Computed values

Calculations on the (001) surface of Mg3Pd3Ga2 in Cmcm (13.1 Å film) with PBEsol yield a mean density of states in a window of roughly ±0.2 eV centred on EF of 0.355 states/eV per atom. With HSE06, we obtain for Ca2Rh (111) in Fm-3m, #225 (slab thickness = 7.9 Å) (remark: doubtful: it includes the strain energy of another functional's geometry) a γ_surf of 0.5 J m-2.